Computed values

aqueous [GeCl3(OH)2]⁻, trigonal bipyramidal, singlet / ωB97M-V/SMD//B3LYP-D4 with 12 explicit outer waters / total IAO charge on the outer water molecules: -0.14 e
[Fe(C2H5NO2)(OH)(H2O)4]²⁺ in aqueous solution, octahedral, sextet, ligand bound by 1 carboxyl O, protonated at amine N; ligand, in any protonation state: glycinate / ωB97M-V/SMD//B3LYP-D4 with 12 explicit outer waters / total IAO charge on the outer water molecules: 0.53 e
[Fe(C2H5O7P2)(OH)(H2O)3]⁻(aq), octahedral, sextet, ligand bound by 2 phosphoryl O, protonated at alcohol O and phosphoryl O; ligand, in any protonation state: 1-hydroxyethane-1,1-diphosphonate / ωB97M-V/SMD//B3LYP-D4 with 12 explicit outer waters / total IAO charge on the outer water molecules: -0.29 e
aqueous [MoO2(C6H4O2)(OH)(H2O)]⁻, octahedral, singlet, ligand bound by 2 phenolic O; ligand, in any protonation state: catecholate / ωB97M-V/SMD//B3LYP-D4 with 12 explicit outer waters / total IAO charge on the outer water molecules: -0.14 e
[FeCl4]⁻(aq), tetrahedral, sextet / ωB97M-V/SMD//B3LYP-D4 with 12 explicit outer waters / total IAO charge on the outer water molecules: -0.12 e
[Ce(NO3)(OH)(H2O)6]⁺(aq), tricapped trigonal prismatic, doublet, ligand bound by 2 O; ligand, in any protonation state: nitrate / ωB97M-V/SMD//B3LYP-D4 with 12 explicit outer waters / total IAO charge on the outer water molecules: 0.16 e
aqueous [Sn(C6H5O7)(H2O)]⁻, seesaw, singlet, ligand bound by 1 alcohol O and 2 carboxyl O, protonated at carboxyl O; ligand, in any protonation state: citrate / ωB97M-V/SMD//B3LYP-D4 with 12 explicit outer waters / total IAO charge on the outer water molecules: -0.33 e
[Ce(C5H7O2)(OH)(H2O)5]⁺(aq), dodecahedral, doublet, ligand bound by 2 carbonyl O; ligand, in any protonation state: acetylacetonate / ωB97M-V/SMD//B3LYP-D4 with 12 explicit outer waters / total IAO charge on the outer water molecules: 0.07 e
aqueous [Cr(C2H3O2)(H2O)5]²⁺, octahedral, quartet, ligand bound by 1 carboxyl O; ligand, in any protonation state: acetate / ωB97M-V/SMD//B3LYP-D4 with 12 explicit outer waters / total IAO charge on the outer water molecules: 0.74 e
[Ga(C7H5O2)(H2O)5]²⁺ in aqueous solution, octahedral, singlet, ligand bound by 1 carboxyl O; ligand, in any protonation state: benzoate / ωB97M-V/SMD//B3LYP-D4 with 12 explicit outer waters / total IAO charge on the outer water molecules: 0.79 e
[TeOF(OH)4]⁻(aq), S = 0 state in an octahedral environment / ωB97M-V/SMD//B3LYP-D4 with 12 explicit outer waters / total IAO charge on the outer water molecules: -0.19 e
uncharged aqueous species [Zr(C2O4)(OH)2(H2O)3], pentagonal bipyramidal, singlet, ligand bound by 2 carboxyl O; ligand, in any protonation state: oxalate / ωB97M-V/SMD//B3LYP-D4 with 12 explicit outer waters / total IAO charge on the outer water molecules: 0.19 e
aqueous [As(C4H4O6)(OH)], trigonal pyramidal, singlet, ligand bound by 1 alcohol O and 1 carboxyl O, protonated at alcohol O and carboxyl O; ligand, in any protonation state: L-tartrate / ωB97M-V/SMD//B3LYP-D4 with 12 explicit outer waters / total IAO charge on the outer water molecules: 0.03 e
[MoCl2(OH)3(H2O)]⁻(aq), octahedral structure, 2S + 1 = 3 / ωB97M-V/SMD//B3LYP-D4 with 12 explicit outer waters / total IAO charge on the outer water molecules: -0.14 e
[Fe(NH2OH)3(H2O)3]³⁺(aq), octahedral, sextet, ligand bound by 3 O on N, protonated at amine N ×3; ligand, in any protonation state: hydroxylamine / ωB97M-V/SMD//B3LYP-D4 with 12 explicit outer waters / total IAO charge on the outer water molecules: 0.63 e
[Fe(C6H4O2)2(H2O)2]⁻(aq), octahedral, sextet, ligand bound by 4 phenolic O; ligand, in any protonation state: catecholate / ωB97M-V/SMD//B3LYP-D4 with 12 explicit outer waters / total IAO charge on the outer water molecules: -0.32 e